Within r²SCAN, a selenium substitutional on arsenic (Se(As)) (site 4 of 7) in monoclinic ordered InP₀.₁₂₅As₀.₈₇₅ in Cm (1 of 21 replaced) is found to have a lattice constant a of 7.490 angstrom, a unit-cell edge length b of 4.319 angstrom, a cell parameter along the c axis of 28.20 angstrom, a mean dopant–neighbour distance over the 4 closest atoms of 2.751 angstrom and a change in average atomic volume of 0.975 %.

Within LDA, a neutral germanium self-interstitial (Geᵢ) in monoclinic ordered Ge₃.₅Si₁.₅C₂ in Cm (supercell size: 42 atoms) is found to have a N(E) within ~0.4 eV of EF of 0.166 states/eV per atom.

orthorhombic Sc₄CSeS₂ in Cmmm was studied in WC (remark: doubtful: it includes the strain energy of another functional's geometry), where its mixing enthalpy with respect to Cmmm Sc₄CSe₃ and Cmmm Sc₄CS₃ equals -31.97 meV per atom.

A nanosheet of stibnite Sb₂S₃ in Pnma (1-layer slab) was studied in LDA, where its ionization potential (IP) equals 5.65 eV.

The (110) surface of Ta8Nb3 in C2/m (8.9 Å film) was studied in HISS (remark: doubtful: it includes the strain energy of another functional's geometry), where its surface energy γ equals 2.87 J m⁻².

Within optB88-vdW, the monoclinic CaTiF₆(100) surface in C2/m (12.3 Å thick film) (remark: doubtful: this method may have relaxed the cell to another structure than the given one) is found to have an ionization potential (IP) of 9.32 eV.

Within PBEsol, the tetragonal NaMg₂AlSe₄(100) surface in I4̄2m (12.6 Å thick film) is found to have a surface energy γ of 0.57 J m⁻².

the tetragonal CsNaSb(100) surface in I4/mmm (10.9 Å thick film) was studied in PBEsol, where its vacuum work function equals 2.48 eV.